DFT results

When CoAl6 in I4/mmm is calculated with SevenNet-l3i5 (machine-learned potential) (remark: without LO-TO splitting), the highest Γ-point phonon frequency is 348 cm-1. We ran PBE on Pb2TiSnO6 in Amm2 (remark: without LO-TO splitting) and found that its highest Γ-point phonon frequency is 753 cm-1. We ran PBEsol on Ge3SSeTe in P3m1 (remark: without LO-TO splitting) and found that its highest Γ-point phonon frequency is 217 cm-1. When PbSnTe3 in R3m is calculated with PET-OMAD-S (machine-learned potential) (remark: without LO-TO splitting), the highest Γ-point phonon frequency is 157 cm-1. When YScN2 in P4/mmm is calculated with PBE (remark: without LO-TO splitting), the highest Γ-point phonon frequency is 514 cm-1. We ran SevenNet-0 (machine-learned potential) on Fe2GeSi in P21 (remark: without LO-TO splitting) and found that its highest Γ-point phonon frequency is 372 cm-1. When ordered Zr0.6Ti0.4N in C2/m is calculated with SevenNet-0 (machine-learned potential) (remark: without LO-TO splitting), the highest Γ-point phonon frequency is 503 cm-1. When HfWN2 in P-6m2 is calculated with PET-OMat-S (machine-learned potential) (remark: without LO-TO splitting), the highest Γ-point phonon frequency is 546 cm-1. When RbKCu2O4 in Amm2 is calculated with MACE-MPA-0+D3(BJ) (machine-learned potential) (remark: doubtful: it relaxed to a cell whose proportions differ from the given one's by over 8%; without LO-TO splitting), the highest Γ-point phonon frequency is 677 cm-1. When KLuF4 in R-3m is calculated with PBE (remark: doubtful; without LO-TO splitting), the highest Γ-point phonon frequency is 451 cm-1. We ran PET-MAD-S 1.6 (machine-learned potential) on PtPdGeSi in Pmn2_1 (remark: without LO-TO splitting) and found that its highest Γ-point phonon frequency is 375 cm-1. We ran MACE-MPA-0 (machine-learned potential) on Fe2CoAl in P4/mmm (remark: doubtful: it relaxed to a cell whose proportions differ from the given one's by over 8%; without LO-TO splitting) and found that its highest Γ-point phonon frequency is 293 cm-1.